{"compound": "V_O + H + F complex near the a-Al2O3/a-InGaZnO4 interface", "system": "5.1 Å into the amorphous Al2O3 from interface 1", "method": "r²SCAN", "remark": "one site in one model; a nearby site is lower; a lower state of another sort isn't counted; a lower structure may be missing; not checked against measurements", "energy released on binding free H and F atoms, with the system held at charge +2 throughout [eV]": 9.20, "E_bind (free H and F atom reference, >0 = bound), E_F = E_VBM of amorphous InGaZnO4 [eV]": 9.20, "dissociation energy into a free H atom plus a free F atom, Fermi level at midgap of amorphous InGaZnO4 [eV]": 9.20, "E_b(H + F), free-atom reference, positive if bound, E_F at E_C(amorphous InGaZnO4) [eV]": 9.20}